Simulation summary

compound, symmetry, system, functional, calculated band-gap energy [eV], expt.
GaInO₃, "Cm, no. 8", -0.8% axial strain in the [001] direction, HSE06@PBE, 2.76, "unstrained GaInO3 (β-Ga2O3 type, C2/m): band gap 3.3 eV (approximate)"
Ba3Si6N2O12, P-3, +2% uniaxial strain along [1-100], DFT (PBEsol), 4.61, "unstrained Ba3Si6N2O12 (P-3): optical gap 5.25 eV (powder, Tauc plot with exponent 1/2, diffuse reflectance)"